Simulation summary

When the gas-phase reaction SiCl3(CH2CH2CH3) + Si(OSiH3)3 → SiCl2(CH2CH2CH3) + SiCl(OSiH3)3 (second reactant: a molecular model of an E′ centre, which is a threefold Si with an unpaired electron; surface modeled: silica) is calculated with PW6B95-D3(BJ)//ωB97X-D3(BJ) (remark: not checked against measurements), the H(products) − H(reactants) at 298 K is -32.3 kJ mol⁻¹.
We ran transition-state theory on HSE06-D3(BJ)//r²SCAN+rVV10 with a ωB97M-V cluster correction on the etch step (*Ge)SiCl3 + Cl(g) → *Ge• + SiCl4(g) (Cl• breaking the last Si-Ge back bond, from the Si side; once the site has reacted with 2 Cl2; Ge in place of two of the site's Si neighbours) on mono-Cl-terminated Si(100)-(2×1) (one Cl bonded to each dimer atom) (surface unit cell of 1.18 nm²) (remark: r2SCAN+rVV10 missed its lab check on barriers; includes the strain of a crowded layer; semilocal DFT tends to lower or remove radicals' barriers; without the halogen atom's spin-orbit coupling) and found that its log10 of the rate of passing over the activation barrier in s⁻¹ per available site, gas reactant at 1 Torr, 25 °C is -2.9, its log10 of the rate of passing over the activation barrier in s⁻¹ per available site, gas reactant at 1 Torr, 250 °C is 0.3 and its log10 of the rate of passing over the activation barrier in s⁻¹ per available site, gas reactant at 1 Torr, 600 °C is 2.1.
When a missing silicon atom in 3C-silicon carbide (#216) (3C polytype, charge -1, spin 3/2, about Td symmetry, nucleus: Si with 4 C at 1.88 to 1.89 Å, 3.58 Å from the atom with the most spin, mean of 6 alike) is calculated with hybrid DFT (HSE06) (remark: the isotropic part lacks core polarization), the smallest-magnitude principal value of the ²⁹Si hyperfine tensor is 0.24 MHz, the middle principal silicon-29 HFC value by magnitude is 0.53 MHz and the largest-magnitude principal value of the ²⁹Si hyperfine tensor is 0.68 MHz.
When an O3≡Si• dangling bond near the SiO<sub>2</sub>/Si<sub>0.75</sub>Ge<sub>0.25</sub>(110) interface, with the Si<sub>0.75</sub>Ge<sub>0.25</sub> pseudomorphically strained to Si (4.3 Å into the amorphous SiO2 from interface 2, total charge 0, reaction: Si• + HF → Si-F + H) is calculated with HISS (remark: one path at one site in one model; not checked against measurements), the activation barrier in the forward direction is 0.88 eV, the reverse activation energy is 1.94 eV and the ΔE = E<sub>final</sub> − E<sub>initial</sub> is -1.06 eV.
When CF2 adsorbed on Ge(100)-(2×1), with one Cl on each dimer atom (coverage 0.78 per nm², intact) is calculated with r²SCAN+rVV10 (remark: distant slab atoms move, so it may depend on the cell's size; at best metastable, as a reacted form is lower in r2SCAN+rVV10; a bond of the surface opens), the substrate deformation energy E<sub>def</sub>,sub is 2.43 eV, the E(adsorbate in adsorbed geometry) − E(relaxed free adsorbate) is 0.18 eV, the interaction energy of the deformed adsorbate and surface is -3.25 eV, the nonlocal correlation contribution to the adsorption energy (dispersion) is -0.20 eV, the change in zero-point energy upon adsorption is 0.08 eV and the highest harmonic vibrational frequency of the adsorbate is 1023 1/cm.
We ran hybrid DFT (HSE06) on a V_O+2H complex in a-InGaO (In:Ga = 2:1) (mean value over the sites) (remark: a learned potential made the glass; not checked against measurements; only 4 of 8 sites gave a value) and found that its reaction energy per H for filling the vacancy from H<sub>2</sub> gas (negative = favorable), charge state 0 when empty and 0 when filled, Fermi level at the CBM is 0.16 eV and its reaction energy per H for filling the vacancy from H<sub>2</sub> gas (negative = favorable), charge state +2 when empty and 0 when filled, Fermi level at the CBM is 0.56 eV.
When B on Si's site next to N on O's site in α-quartz SiO2 (P3221) (charge -1, spin 1/2, about C1 symmetry, nucleus: B with 3 O at 1.47 Å and 1 N at 1.53 Å, part of the defect, 1.53 Å from the atom with the most spin) is calculated with r²SCAN on HSE06 geometries, the C<sub>Q</sub>(¹¹B) is -0.64 MHz and the atomic spin population (Voronoi partitioning) is -0.008 electrons.
When the gas-phase dissociation TaCl4(NHtBu)⁺ → TaCl4⁺ + NHtBu is calculated with ωB97M-V//ωB97X-D3(BJ) (remark: not checked against measurements; the ion is at best metastable), the ΔE<sub>diss</sub>(0 K) is 1.96 eV.
We ran r²SCAN ΔSCF on r²SCAN+rVV10 geometries on a Cl atom (in Cl3Hf; bonded to Hf; accepting an H bond from O; one of 3 alike) of the adsorbed product of the step O-H* + HfCl4 → O-HfCl3* + HCl on hydroxylated rutile SnO2(110), with 4.7 terminal OH and 4.7 bridging OH per nm² (adsorbate coverage of 0.78 per nm²) (remark: its lab check passed, but had no case like this; the product may have lower forms) and found that its binding energy E<sub>b</sub> of the chlorine 2p3/2 level with respect to the vacuum level of the surface without adsorbates (calibrated to one measured line) is 203.79 eV.
We ran RPBE//rev-vdW-DF2 on CHCHC(CHC)CHC* + O* -> CCHC(CHC)CHC* + OH* on Co (0001) (remark: not checked against measurements) and found that its ΔE<sub>rxn</sub> (species adsorbed separately) is 0.33 eV.
When the dissociation of adsorbed AlBrCl<sub>2</sub> into adsorbed AlBrCl and Cl on the Al/Sc-terminated Al<sub>3</sub>Sc(111) surface is calculated with RPBE//rev-vdW-DF2 (remark: this method puts whole depositions too far uphill), the ΔE<sub>rxn</sub> (species adsorbed separately) is -0.13 eV.
When the decomposition of adsorbed SiH<sub>2</sub>N(CH<sub>3</sub>)<sub>2</sub> to adsorbed SiHN(CH<sub>3</sub>)<sub>2</sub> and adsorbed H on the silicon-terminated (10-11) face of hexagonal MoSi<sub>2</sub> is calculated with harmonic transition-state theory on rev-vdW-DF2 (remark: this method missed its lab check on barriers; the surface itself rearranges), the 200 °C forward rate constant, log10(k/s⁻¹) is 13.0, the 300 °C forward rate constant, log10(k/s⁻¹) is 13.1, the 400 °C forward rate constant, log10(k/s⁻¹) is 13.1 and the base-10 logarithm of the per-site reverse rate constant in s⁻¹ at 300 °C and unit coverages is 8.4.
We ran r²SCAN+rVV10 on the clean amorphous HfO<sub>2</sub> surface after O-to-S exchange at 10.0 sites per nm² (surface unit cell of 1.20 nm²) (remark: a rebuilt layer, which a real surface needn't reach; one patch of a glass that a learned potential made; the slab may be too thin) and found that its vacuum level offset between the modified and unmodified surfaces (modified minus unmodified), referenced to the bulk-like region of the slab is 1.49 eV.
We ran scalar-relativistic r²SCAN on an isolated Sb⁰–Te⁰ atom pair (lowest state identified, spin-unrestricted SCF) and found that its difference between the numbers of majority- and minority-spin electrons at 0.8 Å is 3, its difference between the numbers of majority- and minority-spin electrons at 0.9 Å is 1, its difference between the numbers of majority- and minority-spin electrons at 1 Å is 1, its difference between the numbers of majority- and minority-spin electrons at 1.1 Å is 1, its difference between the numbers of majority- and minority-spin electrons at 1.2 Å is 1 and its difference between the numbers of majority- and minority-spin electrons at 1.3 Å is 1.
When electron-impact dissociative attachment of CFClI<sub>2</sub> gas forming CFClI and I⁻ is calculated with PBE0-D3(BJ)//ωB97X-D3(BJ) (remark: not checked against measurements), the thermodynamic threshold energy at 0 K is -1.22 eV.
When the reaction Ru(C2H5)Cp(CO)2* → RuCp(CO)2* + C2H5* on Ru(10-15) is calculated with r²SCAN+rVV10//rev-vdW-DF2 (remark: this method puts whole depositions too far uphill), the ΔE<sub>rxn</sub> (species adsorbed separately) is -1.86 eV.